Computed values

When ordered Sb-for-N substitution (1 per 8 N sites) in AlN [P6<sub>3</sub>mc] (wurtzite-type, modeled with an uncharged Al<sub>8</sub>N<sub>7</sub>Sb cell in space group P3m1) is calculated with RPBE, the average lattice parameter a referred to the host unit cell is 3.308 Å and the mean c lattice constant per host cell is 5.303 Å.